DFT-HSE06 gives wurtzite AlN with Be on 12.5% of the cation sites and Sn on 12.5% of the cation sites (stress-free, one quasi-random Al36Be6Sn6N48 cell) (remark: the same calculation in r2SCAN+rVV10 missed its lab check) an optical dielectric constant normal to the c-axis of 4.49 and an εzz^∞ (z ∥ c) of 4.71.
HISS gives O vacancy in the vicinity of the a-InGaZnO4/a-Al2O3 interface (at a depth of 4.2 Å in amorphous Al2O3 from interface 2, 3-fold coordinated by Al) (remark: one site in one model; shallow levels aren't counted; a lower structure may be missing) a stable charge q between the valence and conduction band edges of a-InGaZnO4 of 2 e.